formula & symmetry & case & theory & formation energy [eV] \\
\hline
Nb3Ru & P4/mmm & neutral Ru-on-Nb antisite (next to 4 Nb and 4 Ru), 32-atom cell, Ru-rich & PET-MAD-S 1.6 (machine-learned potential) & 0.23 \\